Compound  Space group  System  Functional  Result
TaVC2  P4/mmm  (110) surface, film 4.4 angstroms in thickness  PBE  N(E) within ~0.2 eV of EF 0.501 states/eV per atom
NiAs-type CrSb  P63/mmc  (10-10) surface, film 6.8 angstroms in thickness  WC  N(E) within ~0.2 eV of EF 0.477 states/eV per atom; spin polarization P close to the Fermi level 61.28 %; maximum spin magnetic moment on a single atom 3.309 Bohr magnetons